Calculated properties

| formula | case | method | remark | net W GPC at 300 °C [atoms/nm²] |
|---|---|---|---|---|
| thermal ALD of W on W(110) from WBr5, then (CH3)2NNH2 | doses: 10 Pa for 2 s then 100 Pa for 10 s, with 5 s purges | a mean-field microkinetic model on RPBE//rev-vdW-DF2 (worse than guessing on published processes) | this model missed its lab check; saturation is unsure, as dense layers rebuild the surface; no growth of W, with solid C favoured; that may be false, as this functional puts deposition too far uphill | -0.019 |